Computed values

TiTaN2 (space group I41/amd, no. 141), Vac_N-mediated Mn_N diffusion, an ordered alloy | DFT-r2SCAN (remark: not checked against measurements) | solute-vacancy binding energy (positive if they attract) 0.05 eV
ruthenium aluminide (space group Pm-3m, no. 221), rhenium diffusion via vacancies, starting from Re on Ru's site and a vacancy of Ru, whose lowest pair has Re moved to Al's site | DFT-r2SCAN (remark: not checked against measurements; the host rearranges differently round the pair and the lone vacancy) | solute-vacancy binding energy (positive if they attract) 0.34 eV
niobium monocarbide (space group Fm-3m, no. 225), beryllium diffusion via vacancies, on C's site, paired with a vacancy of C | optB86b-vdW on r²SCAN geometries (remark: not checked against measurements) | solute-vacancy binding energy (positive if they attract) -0.11 eV
tantalum diboride (space group P6/mmm, no. 191), calcium diffusion via vacancies, on Ta's site, paired with a vacancy of Ta | RPBE on r²SCAN geometries (remark: not checked against measurements) | solute-vacancy binding energy (positive if they attract) 0.00 eV
Mo3Al (space group Pm-3n, no. 223), potassium diffusion via vacancies, on Mo's site, paired with a vacancy of Mo | DFT-r2SCAN (remark: not checked against measurements) | solute-vacancy binding energy (positive if they attract) 2.75 eV
Ni2Al3 (space group P-3m1, no. 164), calcium diffusion via vacancies, on Al's site, paired with a vacancy of Al | optB86b-vdW on r²SCAN geometries (remark: not checked against measurements; the host rearranges differently round the pair and the lone vacancy) | solute-vacancy binding energy (positive if they attract) 2.09 eV
niobium trialuminide (space group I4/mmm, no. 139), gallium diffusion via vacancies, on Al's site, paired with a vacancy of Al | RPBE on r²SCAN geometries (remark: not checked against measurements) | solute-vacancy binding energy (positive if they attract) -0.01 eV
molybdenum monocarbide (space group P-6m2, no. 187), nickel diffusion via vacancies, on C's site, paired with a vacancy of C | PBEsol on r²SCAN geometries (remark: not checked against measurements) | solute-vacancy binding energy (positive if they attract) 0.27 eV
ditantalum nitride (space group P-31m, no. 162), beryllium diffusion via vacancies, on Ta's site, paired with a vacancy of Ta | RPBE on r²SCAN geometries (remark: not checked against measurements) | solute-vacancy binding energy (positive if they attract) 0.35 eV
IrAl (space group Pm-3m, no. 221), zirconium diffusion via vacancies, on Al's site, paired with a vacancy of Al | PBEsol on r²SCAN geometries (remark: not checked against measurements) | solute-vacancy binding energy (positive if they attract) 0.15 eV
Re (space group P63/mmc), La migration by the vacancy mechanism, on Re's site, paired with a vacancy of Re | DFT-r2SCAN (remark: not checked against measurements; may not be converged with the cell's size) | solute-vacancy binding energy (positive if they attract) 2.06 eV
ZrN (space group Fm-3m), Fe migration by the vacancy mechanism, on Zr's site, paired with a vacancy of Zr | RPBE on r²SCAN geometries (remark: not checked against measurements) | solute-vacancy binding energy (positive if they attract) 0.04 eV